Simulation summary

With r²SCAN+rVV10, we obtain for a 6-atom Ir cluster on Mo(110) (lowest heaped or upright form) a minimum intra-cluster Ir-Ir bond length of 2.53 Å, a nearest-neighbour distance to surface Mo of 2.41 Å, a total Bader charge of the cluster of -3.33 e, a Hirshfeld net spin population N↑ − N↓ of the cluster of 0.0 μ_B and a cluster–support adhesion energy, E$_{adh}$ (gas-phase cluster fixed in the adsorbed geometry as reference, positive for binding) of 24.29 eV.
With r²SCAN+rVV10, we obtain for Ir6 cluster adsorbed on clean AlN(10-10) (most stable 3D or vertical isomer) a minimum intra-cluster Ir-Ir bond length of 2.39 Å, a nearest-neighbour distance to surface N of 2.06 Å, a total Bader charge of the cluster of -1.15 e, a Hirshfeld net spin population N↑ − N↓ of the cluster of 3.8 μ_B and a cluster–support adhesion energy, E$_{adh}$ (gas-phase cluster fixed in the adsorbed geometry as reference, positive for binding) of 12.02 eV.
With r²SCAN+rVV10, we obtain for a 3-atom iridium cluster on the α-cristobalite SiO$_{2}$(101) surface functionalized with 4.9 Si-CH$_{3}$ groups/nm² (lowest-energy structure lying parallel to the surface) a minimum intra-cluster Ir-Ir bond length of 2.38 Å, a nearest-neighbour distance to surface H of 1.76 Å, a total Bader charge of the cluster of -0.10 e, a Hirshfeld net spin population N↑ − N↓ of the cluster of 2.8 μ_B and a cluster–support adhesion energy, E$_{adh}$ (gas-phase cluster fixed in the adsorbed geometry as reference, positive for binding) of 1.82 eV.
With r²SCAN+rVV10, we obtain for a 2-atom iridium nucleus on the clean α-MoO$_{3}$(010) surface (lowest-energy structure lying parallel to the surface) a minimum intra-cluster Ir-Ir bond length of 2.52 Å, a nearest-neighbour distance to surface O of 1.96 Å, a total Bader charge of the cluster of 1.09 e, a Hirshfeld net spin population N↑ − N↓ of the cluster of 1.5 μ_B and a cluster–support adhesion energy, E$_{adh}$ (gas-phase cluster fixed in the adsorbed geometry as reference, positive for binding) of 5.77 eV.
Calculations on Ir_5 cluster on an h-BN monolayer (lowest-energy structure lying parallel to the surface) with r²SCAN+rVV10 (remark: the flat form isn't level) yield a minimum intra-cluster Ir-Ir bond length of 2.25 Å, a nearest-neighbour distance to surface B of 2.24 Å, a total Bader charge of the cluster of -0.02 e, a Hirshfeld net spin population N↑ − N↓ of the cluster of 1.0 μ_B and a cluster–support adhesion energy, E$_{adh}$ (gas-phase cluster fixed in the adsorbed geometry as reference, positive for binding) of 1.73 eV.
Calculations on Ir4/W(110) (lowest-energy structure lying parallel to the surface) with r²SCAN+rVV10 yield a minimum intra-cluster Ir-Ir bond length of 2.74 Å, a nearest-neighbour distance to surface W of 2.45 Å, a total Bader charge of the cluster of -3.18 e, a Hirshfeld net spin population N↑ − N↓ of the cluster of 0.0 μ_B and a cluster–support adhesion energy, E$_{adh}$ (gas-phase cluster fixed in the adsorbed geometry as reference, positive for binding) of 24.63 eV.
Calculations on a 6-atom Ir cluster on monolayer MoS2 (lowest heaped or upright form) with r²SCAN+rVV10 yield a minimum intra-cluster Ir-Ir bond length of 2.34 Å, a nearest-neighbour distance to surface S of 2.18 Å, a total Bader charge of the cluster of 0.36 e, a Hirshfeld net spin population N↑ − N↓ of the cluster of 3.8 μ_B and a cluster–support adhesion energy, E$_{adh}$ (gas-phase cluster fixed in the adsorbed geometry as reference, positive for binding) of 5.56 eV.
With r²SCAN+rVV10, we obtain for a 2-atom Ir cluster on TiN(111), with a full layer of O in the places of the next N, and H on one O in three (most stable 3D or vertical isomer) (remark: an idealized termination) a minimum intra-cluster Ir-Ir bond length of 2.24 Å, a nearest-neighbour distance to surface O of 2.06 Å, a total Bader charge of the cluster of 0.02 e, a Hirshfeld net spin population N↑ − N↓ of the cluster of 3.8 μ_B and a cluster–support adhesion energy, E$_{adh}$ (gas-phase cluster fixed in the adsorbed geometry as reference, positive for binding) of 1.92 eV.
With r²SCAN+rVV10, we obtain for Ir3 cluster adsorbed on clean NiAl(110) (lowest-energy structure lying parallel to the surface) a minimum intra-cluster Ir-Ir bond length of 2.50 Å, a nearest-neighbour distance to surface Al of 2.35 Å, a total Bader charge of the cluster of -3.46 e, a Hirshfeld net spin population N↑ − N↓ of the cluster of 0.0 μ_B and a cluster–support adhesion energy, E$_{adh}$ (gas-phase cluster fixed in the adsorbed geometry as reference, positive for binding) of 11.75 eV.
Calculations on 2-atom Ir cluster on F-covered Si(100)-(2×1), each dimer atom bearing one F (energetically lowest form found, including reactive binding to the surface) with r²SCAN+rVV10 (remark: an atom lies within the surface; it reacts with the surface, and a lower structure may well be missing) yield a minimum intra-cluster Ir-Ir bond length of 2.77 Å, a nearest-neighbour distance to surface Si of 2.34 Å, a total Bader charge of the cluster of -2.95 e, a Hirshfeld net spin population N↑ − N↓ of the cluster of 0.0 μ_B and a cluster–support adhesion energy, E$_{adh}$ (gas-phase cluster fixed in the adsorbed geometry as reference, positive for binding) of 10.01 eV.
With r²SCAN+rVV10, we obtain for a cluster of 6 Ir atoms on a WSe$_{2}$ monolayer (most stable 3D or vertical isomer) a minimum intra-cluster Ir-Ir bond length of 2.35 Å, a nearest-neighbour distance to surface Se of 2.34 Å, a total Bader charge of the cluster of -0.04 e, a Hirshfeld net spin population N↑ − N↓ of the cluster of 3.8 μ_B and a cluster–support adhesion energy, E$_{adh}$ (gas-phase cluster fixed in the adsorbed geometry as reference, positive for binding) of 4.25 eV.
Calculations on Ir_5 adsorbed on pristine rutile TiO$_{2}$(110) (lowest-energy structure lying parallel to the surface) with r²SCAN+rVV10 (remark: depends on the slab's thickness) yield a minimum intra-cluster Ir-Ir bond length of 2.33 Å, a nearest-neighbour distance to surface O of 1.94 Å, a total Bader charge of the cluster of 0.72 e, a Hirshfeld net spin population N↑ − N↓ of the cluster of 2.8 μ_B and a cluster–support adhesion energy, E$_{adh}$ (gas-phase cluster fixed in the adsorbed geometry as reference, positive for binding) of 6.98 eV.